Compound & Symmetry & Case & Functional & Remark & Result & experiment \\
\hline
SnGe & P63mc & -2.4% uniaxial strain along [0001] & GGA-PBEsol & - & a 4.331 Å; lattice constant c 6.917 Å; D_calc 5.655 g/cm3; mean nearest-neighbour distance 2.624 Å; shortest center-to-vertex distance in the Sn coordination polyhedron 2.624 Å; longest Sn–X distance (X = first-shell neighbor) 2.636 Å & - \\
tetragonal PbHgSeTe & No. 123 & at 4 GPa & GGA-PBEsol & - & a 4.271 Å; lattice constant c 5.802 Å; D_calc 9.641 g/cm3; mean nearest-neighbour distance 2.901 Å; shortest center-to-vertex distance in the Hg coordination polyhedron 2.901 Å; longest Hg–X distance (X = first-shell neighbor) 3.020 Å & - \\
rhombohedral GaAlN2 & No. 160 & (0001) in-plane biaxial strain of +3% & GGA-PBE & - & a 3.259 Å; lattice constant c 15.34 Å; D_calc 4.404 g/cm3; mean nearest-neighbour distance 1.938 Å; shortest center-to-vertex distance in the Ga coordination polyhedron 1.985 Å; longest Ga–X distance (X = first-shell neighbor) 1.993 Å & - \\
ZnBi & Pbca & - & GGA-PBEsol & - & a 6.379 Å; lattice constant b 7.946 Å; lattice constant c 8.294 Å; D_calc 8.670 g/cm3; mean nearest-neighbour distance 2.686 Å; shortest center-to-vertex distance in the Bi coordination polyhedron 2.730 Å & - \\
MnFeNi2 & Pmmm & +1.6% biaxial strain in the (001) plane & GGA-PBEsol & not the ground state & a 2.481 Å; lattice constant b 3.607 Å; lattice constant c 4.870 Å; D_calc 8.696 g/cm3; mean nearest-neighbour distance 2.434 Å; shortest center-to-vertex distance in the Fe coordination polyhedron 2.435 Å & - \\
trigonal SnSi3 & No. 156 & - & DFT-LDA & - & a 3.994 Å; lattice constant c 6.628 Å; D_calc 3.680 g/cm3; mean nearest-neighbour distance 2.405 Å; shortest center-to-vertex distance in the Si coordination polyhedron 2.349 Å; longest Si–X distance (X = first-shell neighbor) 2.579 Å & - \\
monoclinic Mn2SnMoO7 & No. 8 & - & DFT-LDA & - & a 6.686 Å; lattice constant b 8.550 Å; lattice constant c 5.299 Å; D_calc 4.935 g/cm3; mean nearest-neighbour distance 1.884 Å; β angle of the conventional unit cell 104.1 deg & - \\
cubic perovskite lanthanum aluminate & - & (111) in-plane biaxial strain of -2.4% & GGA-PBEsol & - & a 3.727 Å; D_calc 6.867 g/cm3; mean nearest-neighbour distance 2.011 Å; shortest center-to-vertex distance in the O coordination polyhedron 1.863 Å; longest O–X distance (X = first-shell neighbor) 1.863 Å; relative change in the (111) interplanar spacing 1.237 % & unstrained LaAlO3 (cubic, Pm-3m): a = 3.792 Å (cubic cell); unstrained LaAlO3 (pseudocubic perovskite, R-3c): density = 6.51 g/cm³ (single crystal, 298 K) \\
Nb2AsP & Cm & -2% uniaxial strain along [001] & GGA-PBEsol & - & a 11.97 Å; lattice constant b 3.410 Å; lattice constant c 9.921 Å; D_calc 7.466 g/cm3; mean nearest-neighbour distance 2.530 Å; shortest center-to-vertex distance in the As coordination polyhedron 2.573 Å & - \\
monoclinic PtPdF8 & No. 5 & - & GGA-PBE & - & a 9.489 Å; lattice constant b 6.041 Å; lattice constant c 6.712 Å; D_calc 5.517 g/cm3; mean nearest-neighbour distance 1.928 Å; β angle of the conventional unit cell 134.8 deg & - \\
monoclinic Sn4S2TeSe & No. 6 & - & GGA-PBEsol & - & a 4.518 Å; lattice constant b 4.119 Å; lattice constant c 11.38 Å; D_calc 5.845 g/cm3; mean nearest-neighbour distance 2.685 Å; β angle of the conventional unit cell 90.62 deg & - \\
monoclinic TiPt2NiSi4 & No. 6 & - & GGA-PBE & - & a 5.527 Å; lattice constant b 3.506 Å; lattice constant c 6.137 Å; D_calc 8.505 g/cm3; mean nearest-neighbour distance 2.421 Å; β angle of the conventional unit cell 90.20 deg & - \\